First-principles data

We ran r2SCAN on an O atom (bonded to 3 Ga; 2.80 Å from the defect) at interstitial H (charge -1; as H on metal; nearest metals Ga at 1.5 Å, Ga at 2.7 Å, Ga at 2.8 Å, Ga at 3.2 Å and Zn at 3.4 Å) in a-GaZnO (Ga:Zn = 5:1) (remark: not checked against measurements; a learned potential made the glass; usually not the lowest form at this charge; without the cell's charged background, about 0.2 eV higher per unit of positive charge; with the core hole its sign may differ) and found that its initial-state ΔBE(O 1s) vs. the O mean in the defect-free film is 0.06 eV and its change in the atom's initial-state O 1s binding energy on introducing the defect is -0.26 eV. When an O atom (bonded to 1 In and 2 Ga; 2.92 Å from the defect) at an O vacancy holding one H (charge -1; as H on metal; the missing O was bonded to 1 In and 2 Ga; nearest metals In at 1.9 Å, Ga at 2.0 Å, Ga at 2.8 Å, Ga at 3.5 Å and Ga at 3.6 Å) in a-InGaO (In:Ga = 1:5) is calculated with r2SCAN (remark: not checked against measurements; a learned potential made the glass; it may ionize in a larger cell; metals trap two of the electrons, and in HSE06 such forms are almost never as stable as charge +1; without the cell's charged background, about 0.2 eV higher per unit of positive charge; with the core hole its sign may differ), the initial-state ΔBE(O 1s) vs. the O mean in the defect-free film is -0.21 eV and the change in the atom's initial-state O 1s binding energy on introducing the defect is -0.04 eV. We ran r2SCAN on an O atom (bonded to 3 Ga; 3.79 Å from the defect) at an O vacancy (charge 0; the missing O was bonded to 1 Ga and 2 Zn; nearest metals Ga at 1.5 Å, Zn at 1.8 Å, Zn at 2.1 Å, Ga at 2.8 Å and Ga at 3.3 Å) in amorphous Ga-Zn oxide (Ga:Zn = 1:1) (remark: not checked against measurements; a learned potential made the glass; with the core hole its sign may differ) and found that its initial-state ΔBE(O 1s) vs. the O mean in the defect-free film is -0.22 eV and its change in the atom's initial-state O 1s binding energy on introducing the defect is 0.00 eV.